Simulation summary

| Compound | Space group | Method | Mean distance from P to its 6 nearest neighbours [Å] | Mean distance from N to its 6 nearest neighbours [Å] |
|---|---|---|---|---|
| Zr3Hf3As3PN2 | Cm, no. 8 | r2SCAN | 2.511 | 2.364 |